Computed values

LaVO4 (space group I41/a), (001) surface, 8.9 Å film by HSE06 -> ionization energy 7.8 eV
Au1 Rb1 S2 (space group P4/mbm), (100)-oriented surface, 15.3-Å-thick slab by optB88-vdW -> ionization energy 5.4 eV
As1 Cs1 Zn1 (space group C2/m), (010)-oriented surface, 6.3-Å-thick slab by LDA+U -> ionization energy 3.8 eV
Br6 Cd1 Mn2 (space group C2/m), 2D sheet, 1-layer slab by r2SCAN+rVV10 -> ionization energy 6.6 eV
Al5 N6 Sc1 (space group P31m), (10-10)-oriented surface, 4.8-Å-thick slab by PBEsol -> ionization energy 5.7 eV
Ir1 Si1 Te1 (space group P21/c), (010)-oriented surface, 9.4-Å-thick slab by HSE06 -> ionization energy 5.2 eV
S3 Sn2, 2D sheet by r2SCAN+D3(BJ) -> ionization energy 5.9 eV
Mg1 Ni1 O3 (space group R-3), (0001)-oriented surface, 4.5-Å-thick slab by HISS -> ionization energy 6.3 eV
Cd3 K2 P4 Sn1 (space group Cm), (010)-oriented surface, 4.3-Å-thick slab by HISS -> ionization energy 3.9 eV
Al1 Bi1 O3, (100)-oriented film, ~8 Å thick, indexed on the ordered crystal's axes by PBEsol -> ionization energy 5.6 eV
LaLuO3 (space group P3m1), (11-20) surface, 5.6 Å film by HSE06@PBE -> ionization energy 5.3 eV
LiLuF4 (space group I41/a), (001) surface, 10.5 Å film by PBEsol -> ionization energy 8.6 eV
Al2 In1 N4 Sc1 (space group C2/m), (010)-oriented surface, 6.1-Å-thick slab by TM -> ionization energy 4.3 eV
Cd1 Hg1 S2 (space group P-4m2), (100)-oriented surface, 10.4-Å-thick slab by PBEsol -> ionization energy 5.7 eV
K2 Na1 Nb1 Se4 (space group I-42m), (100)-oriented surface, 12.0-Å-thick slab by TASK -> ionization energy 5.9 eV
ilmenite-type MgGeO3 (space group R-3), (10-11)-oriented surface, 4.1-Å-thick slab by TASK -> ionization energy 5.3 eV
Cd2 Po1 S1 (space group I-42d), (110)-oriented surface, 8.9-Å-thick slab by HSE06 -> ionization energy 5.8 eV
Au2 S4 Sn1 Sr1 (space group I222), (010)-oriented surface, 11.4-Å-thick slab by HSE06 -> ionization energy 6.0 eV
SnSSe, Bi substituting for S in a sheet, 1 in 12 by HSE12 (remark: doubtful) -> ionization energy 6.4 eV
Ca1 I6 Th1 (space group C2/m), 2D sheet, 2 monolayers by r2SCAN -> ionization energy 6.7 eV
Nb1 O4 V1 (space group C2/m), (110)-oriented surface, 11.0-Å-thick slab by r2SCAN -> ionization energy 4.8 eV
Mg1 Se3 Te1 Zn3 (space group P3m1), (11-20)-oriented surface, 10.3-Å-thick slab by PBEsol -> ionization energy 5.4 eV
Ba1 Br6 Ca2 (space group P-31m), (11-20)-oriented surface, 3.7-Å-thick slab by PBEsol -> ionization energy 6.7 eV
MgSnBi2 (space group I-42d), (110) surface, 14.2 Å film by r2SCAN -> ionization energy 4.6 eV
SrTe (space group P63/mmc), (10-10) surface, 11.9 Å film by PBEsol+D3(BJ) -> ionization energy 5.0 eV
Cd1 Pb2 S3 (space group Immm), (100)-oriented surface, 8.0-Å-thick slab by WC -> ionization energy 4.7 eV
La2 Mg1 O6 Si1 (space group I4/m), (100)-oriented surface, 8.0-Å-thick slab by HSE06 -> ionization energy 6.9 eV
Ag1 Cl6 Cr1 Tl2 (space group C2/m), (010)-oriented surface, 13.8-Å-thick slab by HISS -> ionization energy 8.0 eV
Nb3SBr7 (space group P3m1), sheet, 2 layers by r2SCAN+D3(BJ) (remark: doubtful) -> ionization energy 6.2 eV
zinc-blende CdSe (space group F-43m), (110) surface, 10.8 Å film by r2SCAN+rVV10 -> ionization energy 6.0 eV; vs expt.: CdSe (phase not stated): ionisation energy = 6.62 eV (single crystal, (110) face, 1x1 surface)
MgLa2NbO6 (space group R-3), (11-20) surface, 5.7 Å film by r2SCAN+rVV10 -> ionization energy 3.2 eV
GaAl4N5 (space group Immm), (001) surface, 21.7 Å film by TASK -> ionization energy 4.4 eV